{"compound": "Zr2Pt2In", "space_group": "P4/mbm", "method": "DFT-r2SCAN", "net magnetization [μB/atom]": 0.00}
{"compound": "Li4MgTe3", "space_group": "Ibca", "method": "DFT-r2SCAN", "E_f [eV atom⁻¹]": -1.14}
{"compound": "CsMgPt5Bi2 (001)", "space_group": "Amm2", "system": "another cut of the same face", "method": "r²SCAN+rVV10", "surface formation energy [J/m^2]": 0.46}
{"compound": "BaAgAs (001)", "space_group": "P4/nmm", "method": "DFT-r2SCAN", "vacuum work function [eV]": 1.53}
{"compound": "MgAuSb", "space_group": "P4/nmm", "system": "(001) surface", "method": "r²SCAN+rVV10", "vacuum work function [eV]": 3.91}
{"compound": "Si: the Si(001) surface with 1 Sb, 1 Si and 3 H added, structure 96fa54", "method": "PBEsol", "energy change from the start [eV]": -0.03}
{"compound": "Ba3Pb5 (110)", "space_group": "Cmcm", "method": "DFT-PBE", "vacuum work function [eV]": 2.92}
{"compound": "příbramite (copper antimony diselenide)", "system": "(001) face", "method": "DFT-PBE", "ionization potential [eV]": 5.27, "measured": "CuSbSe2 (Pnma): ionisation energy = 4.88 eV (hydrazine solution-processed film)"}